compound  space group  method  result
Nb5Ge2B  I4/mcm  r2SCAN meta-GGA  ΔE_f -0.54 eV/atom
TiCoGa₄Ge  P4/mmm  DFT (PBE)  crystallographic density D_x 6.91 g/cm3; E_hull (compound itself excluded from the hull) 96 meV/atom; E_coh 3.75 eV/atom; DOS at E_F 0.47 per eV per atom
Th₂RhC₂  I4/mmm  r2SCAN meta-GGA  mean atomic volume 17.9 Å³ per atom
HgTeO₂F₄  P-1  r2SCAN+rVV10  mean atomic volume 14.6 Å³ per atom